Simulation summary

1. YRh3 in P63/mmc: r²SCAN volume per atom 17 Å³/atom
2. Lu2Tc3In in No. 194: r²SCAN theoretical density 11.17 g/cm^3, energy above the lowest-energy combination of other phases 47 meV atom⁻¹, cohesive energy of the solid 5.26 eV/atom, DOS(EF) 0.54 per eV per atom
3. Zr2Nb3Si4 in No. 14: r²SCAN net magnetization 0.0 μB/atom
4. (110) WMoC surface in No. 14: r²SCAN surface energy γ 2.7 J m⁻²
5. Sc4GeSi2Te in Cmcm: r2SCAN+rVV10 calculated energy gap 0.0 eV
6. (211) Zr3Si surface in No. 86: r²SCAN surface energy γ 2.0 J m⁻²
7. (001) LiCa2ICl4 surface in No. 2: r²SCAN IP 7.5 eV
8. Sn3Br4F8 in No. 14: rev-vdW-DF2 net magnetization 0.0 μB/atom